Calculated properties

HSE run on ScZrN2 (space group R-3m), (11-20) facet, 8.0 Å film finished: electron work function = 2.13 eV
r²SCAN run on Rh2Si (space group Pnma), (100) facet, 10.7 Å film finished: electron work function = 4.42 eV
HISS run on RuIr (space group Pmma), (001) facet, 4.7 Å film finished: electron work function = 5.48 eV
HSE run on LaNiCuAl2 (space group P4/nmm), (100) facet, 4.2 Å film finished: electron work function = 2.86 eV
HISS run on Ga2GeBi (space group I-42d), (110) facet, 10.6 Å film finished: electron work function = 4.65 eV
r²SCAN+D3(BJ) run on ZnIn2Se4, lithium substitutional on zinc (Li_Zn) in a sheet, 1 in 4 (remark: doubtful) finished: electron work function = 6.79 eV
r²SCAN+rVV10 run on L21 TiFe2Si, (110) facet, 4.0 Å film (remark: doubtful) finished: electron work function = 4.08 eV
GGA-PBEsol run on PtAu5 (space group Cmmm), (010) facet, 6.0 Å film finished: electron work function = 5.28 eV
BLYP run on LaRh4Sn6 (space group I-42m), (001) facet, 4.8 Å film finished: electron work function = 3.90 eV
GGA-PBEsol run on VCr (space group Cmmm), (010) surface, 10.4 Å film finished: electron work function = 4.93 eV
BEEF-vdW run on Cr5Mn, film, in (100) orientation,, about 13 Å thick ({100} on the underlying cubic axes), with Mo for the outermost Cr finished: electron work function = 4.76 eV
HSE03 run on Hf2CSe (space group R3m), (11-20) facet, 10.1 Å film finished: electron work function = 3.81 eV